| Crystal | Space group | Case | Functional | Remark | Specific surface energy [J/m²] |
|---|---|---|---|---|---|
| HfFeAl | No. 63 | (001) slab | r2SCAN | - | 2.08 |
| AgCdInS3 | No. 20 | (310) slab | r2SCAN | - | 0.46 |
| La2ZnO4 | No. 62 | (110) slab | r2SCAN | - | 0.80 |
| LaMg2Ga4 | No. 71 | (001) slab | r2SCAN | - | 0.80 |
| FeCo4Al | No. 12 | (11-2) slab | r2SCAN | - | 2.37 |
| inverse spinel NiFe2O4 | No. 74 | (013) slab | r2SCAN | - | 1.57 |
| Zr2GeTe | No. 194 | (0001) slab | r2SCAN | - | 1.16 |
| Al4CO4 | No. 36 | (010) slab | r2SCAN | - | 1.46 |
| Bi3OTe3 | No. 176 | (11-22) slab | r²SCAN+rVV10 | - | 0.41 |
| ScPt2Si | No. 63 | (130) slab | r²SCAN+rVV10 | - | 1.87 |
| BiTa7O19 | No. 188 | (10-12) slab | r2SCAN | - | 1.22 |
| BaZn2O3 | No. 71 | (112) slab | r²SCAN+rVV10 | - | 1.14 |
| YbBr2 | No. 58 | (101) slab | r2SCAN | - | 0.32 |
| BaPd2O4 | No. 88 | (001) slab | r2SCAN | - | 1.01 |
| K3Ta3O6(BO3)2 | No. 189 | (10-10) slab | r2SCAN | - | 1.12 |
| YFe4Al | F-43m | (210) surface | r2SCAN | - | 1.78 |
| NiAu3 | No. 123 | (103) slab | r²SCAN+rVV10 | - | 1.52 |
| NiTaO4 | No. 109 | (301) slab | r2SCAN | may be polar | 1.14 |
| ScGaN2 | Pmc21 | (120) surface | r2SCAN | - | 1.61 |
| Ba3Ge2N2 | No. 11 | (101) slab | r²SCAN+rVV10 | - | 0.79 |
| In3AsS3 | No. 8 | (11-3) slab | r²SCAN+rVV10 | - | 0.62 |
| Y2InSn3 | No. 38 | (001) slab | r2SCAN | - | 0.76 |
| NbPtSi | No. 62 | (210) slab | r2SCAN | - | 1.90 |
| Li2MnSiS4 | No. 82 | (101) slab | r2SCAN | may be polar | 0.60 |